Simulation summary

rVV10 run on monoclinic InSbTeSSe in No. 6 finished: highest Gamma-point phonon wavenumber of the calculated cell = 281.3 cm-1
PET-OMAD-S (machine-learned potential) run on rhombohedral InGa6P7 in No. 160 finished: lowest Γ-point phonon frequency excluding acoustic modes (imaginary reported as negative) = 36.87 cm-1, orientation-averaged phonon thermal conductivity at 300 K = 37.44 W/(m·K), κ_L (⊥ c, 300 K) = 43.29 W/(m·K), lattice thermal conductivity in the c direction at 300 K = 25.74 W/(m·K), average lattice thermal conductivity of the isotopically pure crystal at 300 K = 39.63 W/(m·K)
DD-PBE0 run on rhombohedral Tl2PbGeBr6 in No. 146 finished: theoretical smallest direct gap = 3.305 eV
DFT (PBEsol) run on cubic Sr2AlVO6 in No. 225 finished: B_0 = 185 GPa
r2SCAN-L run on In4BiSb3 in I4mm, at 1 GPa finished: density of states within about 0.2 eV of the Fermi energy = 0.300 states/eV per atom
PET-MAD-S 1.6 (machine-learned potential) run on trigonal CsRbHgF6 in No. 156 finished: lowest Γ-point phonon frequency excluding acoustic modes (imaginary reported as negative) = 64.87 cm-1
LAK run on tetragonal RuPt2Ag in No. 123 finished: mean atomic volume = 16.2 Å3/atom
hybrid DFT (HSE06) run on trigonal CaRhPtO6 in No. 149 finished: B_0 = 110 GPa
DFT (r2SCAN) run on tetragonal Cs2MgCl4 in No. 139 finished: theoretical band gap = 5.64 eV
hybrid DFT (HSE06) run on tetragonal TiNiIrSn in No. 119 finished: mean atomic volume = 15.1 Å3/atom
DFT (PBEsol) run on Ti2N2O in C2/m finished: enthalpy of formation = -1.99 eV atom⁻¹
DFT (PBEsol) run on ScPSe in I4/mmm (remark: doubtful: the k-mesh, or the interpolation on it, may be too coarse) finished: density of states within about 0.2 eV of the Fermi energy = 0.135 states/eV per atom
DFT (PBEsol) run on orthorhombic AuCuSn in No. 44 finished: density of states within about 0.4 eV of the Fermi energy = 0.307 states/eV per atom, highest Gamma-point phonon wavenumber of the calculated cell = 185.5 cm-1, free-carrier plasma energy averaged over all directions = 7.101 eV, orientation-averaged ρλ product = 10.70 10⁻¹⁶ Ω m²
DFT (PBEsol) run on orthorhombic GeSi4 in No. 44 finished: mean atomic volume = 20.5 Å3/atom
DFT (PBEsol) run on orthorhombic WZrO4 in No. 44, same cell size and shape as WMoO4 finished: lowest Γ-point phonon frequency excluding acoustic modes (imaginary reported as negative) = -158.6 cm-1
r2SCAN+rVV10 run on rhombohedral SrNiSi2 in No. 166 finished: density of states within about 0.2 eV of the Fermi energy = 0.299 states/eV per atom, average Fermi velocity = 6.549 10⁵ m/s, free-carrier plasma energy averaged over all directions = 4.535 eV, unscreened plasma energy in the basal plane = 5.034 eV, c-axis Drude plasma frequency = 3.322 eV, orientation-averaged ρλ product = 17.61 10⁻¹⁶ Ω m²